{"formula": "single interstitial Ga atom in a-Ta3N5", "case": "defect charge +3, ensemble average over cells", "xc": "r²SCAN", "remark": "a learned potential made the glass", "Bader net charge qB of Ga at the initial site of the migration path [e]": 1.73, "M_tot (initial state of migration) [μB]": 0.0, "nearest-neighbor distance of Ga in the initial state of migration [Å]": 1.94, "lattice strain energy of the amorphous network before the migration jump [eV]": 3.33}
{"formula": "amorphous InGaZnO4 (cooled at 3 K/ps)", "case": "O atom (bonded to 1 In, 1 Ga and 1 Zn; 3.46 Å from the defect) at an O vacancy (charge 0; the missing O was bonded to 1 In, 1 Ga and 1 Zn; nearest metals Zn at 1.5 Å, In at 1.6 Å, Ga at 2.6 Å, Ga at 3.3 Å and In at 3.7 Å)", "xc": "LAK on r2SCAN geometries", "remark": "such values missed their lab check; a learned potential made the glass", "¹⁷O quadrupolar coupling constant C_Q [MHz]": 5.40}
{"formula": "ordered GeSe0.75S0.25", "sg": "P-1", "case": "substitutional H on the Se site (H_Se), ordered alloy, site 2i (3 × Ge, avg. 2.57 Å), optimal growth for this defect, Δμ(H) = -0.71 eV, Δμ(Se) = -0.48 eV vs. pure elements", "xc": "r2SCAN+rVV10 with HSE06 band edges", "remark": "not checked against measurements", "formation energy E_f of the defect with charge +1 for a Fermi level at the top of the valence band [eV]": 1.77, "formation energy E_f of the defect with charge 0 for a Fermi level at the top of the valence band [eV]": 2.52, "formation energy E_f of the defect with charge -1 for a Fermi level at the top of the valence band [eV]": 2.88, "formation energy (EF = Eg/2) [eV]": 2.15}
{"formula": "amorphous In-Ga-Zn oxide (In:Ga:Zn = 1:3:6)", "case": "Zn atom (bonded to 5 O at 1.98 to 2.19 Å), defect-free, quenched sample 5", "xc": "LAK on r2SCAN geometries", "remark": "such values missed their lab check; a learned potential made the glass", "⁶⁷Zn quadrupolar coupling constant C_Q [MHz]": 10.0}
{"formula": "(0001)-oriented β-Si3N4 with 6.0 NH2 and 6.0 NH surface species per nm²", "case": "band of the twist of BH2 bonded to B and N (one mode per cell) at the reacting site after the step N-H* + B2H6 → N-B2H5* + H2, slab model with a cell area of 1.5 nm²", "xc": "r2SCAN+rVV10", "remark": "not checked against measurements; the product may have lower forms", "infrared intensity I⊥ (per cell, field perpendicular to the surface plane) [km/mol]": 0.9}
{"formula": "surface reaction SiHCl3* → SiHCl2* + Cl* on the (110) face of CsCl-type RuSi with mixed Ru–Si termination and 16.5 preadsorbed Ru per nm²", "case": "periodic surface cell of 0.97 square nanometres", "xc": "harmonic transition-state theory on r2SCAN+rVV10//rev-vdW-DF2", "remark": "the same calculation in rev-vdW-DF2 missed its lab check on clean surfaces' barriers; the program warned about an electronic state; an adsorbed state may be short-lived; it may split as it lands; the saddle is mainly another motion than the bond's breaking; further bonds break past the saddle", "log10(kf/s⁻¹) at 200 °C": 11.6, "log10(kf/s⁻¹) at 300 °C": 11.8, "log10(kf/s⁻¹) at 400 °C": 11.9}
{"formula": "reaction TaH(NH2)Cp2* + H* → Ta(NH2)Cp2* + H2* on N-terminated ε-TaN(10-11)", "xc": "harmonic transition-state theory on rev-vdW-DF2", "remark": "this method missed its lab check on barriers; an adsorbate's ring lies on the surface, and has nearly left its metal; the path's real top is probably higher; only an estimate, as no saddle converged; a reactant or product has no intact minimum", "base-10 logarithm of the per-site forward rate constant in s⁻¹ at 200 °C and unit coverages": -3.7, "base-10 logarithm of the per-site forward rate constant in s⁻¹ at 300 °C and unit coverages": -0.6, "base-10 logarithm of the per-site forward rate constant in s⁻¹ at 400 °C and unit coverages": 1.6}
{"formula": "a-InGaZnO (In:Ga:Zn = 2:1:1)", "case": "O atom (bonded to 4 In; 2.86 Å from the defect) at an O vacancy holding two H (charge 0; as two H on metals; the missing O was bonded to 1 In, 2 Ga and 1 Zn; nearest metals Ga at 1.7 Å, Zn at 1.8 Å, In at 2.2 Å, Ga at 3.1 Å and In at 3.7 Å)", "xc": "LAK on r2SCAN geometries", "remark": "such values missed their lab check; a learned potential made the glass", "¹⁷O quadrupolar coupling constant C_Q [MHz]": -3.12}
{"formula": "gas-phase dissociative ionization e⁻ + YCp2H → YCpH + Cp⁺ + 2 e⁻", "xc": "PBE0-D3(BJ)//ωB97X-D3(BJ)", "remark": "not checked against measurements", "thermochemical onset at 0 K [eV]": 12.75}
{"formula": "surface step MoO2I2* + H* → MoO2I* + HI* on an Mo(321) slab carrying 10.8 preadsorbed H atoms per nm²", "case": "periodic surface cell of 1.11 square nanometres", "xc": "optB88-vdW//rev-vdW-DF2", "remark": "the same calculation in rev-vdW-DF2 missed its lab check on clean surfaces' barriers; the layer rearranges into a higher form than its reference, and a lower one may exist; it may split as it lands; the path's real top is probably higher; only an estimate, as no saddle converged", "activation barrier from reactants adsorbed at infinite separation [eV]": 2.22}
{"formula": "SiO2 on Si0.75Ge0.25(001) strained to Si", "case": "Ge atom (bonded to 3 Si at 2.41 to 2.53 Å and 1 Ge at 2.43 Å; 3.6 Å from the defect's centre; 6.5 Å into the Si0.75Ge0.25 from the other interface) at a Si vacancy (charge 0; 8.9 Å into the Si0.75Ge0.25 from the interface) in a stack", "xc": "HSE", "remark": "one small model of the interface; the alloy is an ordered stand-in", "ground-state intrinsic atomic orbital charge q_IAO of Ge [e]": -0.06}
{"formula": "reaction [Au(C2H8NO)(OH)(H2O)2]³⁺ = [Au(C2H6NO)(H2O)2]²⁺ + H2O + H⁺ in water", "case": "ligand, in any protonation state: ethanolamine", "xc": "DLPNO-CCSD(T)/CBS//B3LYP-D4 plus ωB97M-V/SMD solvation with no outer waters and a literature proton hydration energy", "remark": "the same calculation in ωB97M-V/SMD missed its lab check; the method's mean absolute error on like measurements is 4.4 log units; a structure keeps a stray imaginary mode", "negative base-10 logarithm of the acid dissociation constant at 25 °C": -16.3}